Computed values

gaseous CaMe⁺, singlet, cation of: methylcalcium; ωB97X-D3(BJ); Hirshfeld charge on the Ca atom 1.28 e; Hirshfeld charge on the methyl ligand -0.28 e
gaseous CaCl2, name: calcium dichloride; ωB97X-D3(BJ); Hirshfeld charge on the Ca atom 0.88 e; Hirshfeld charge on each Cl atom -0.44 e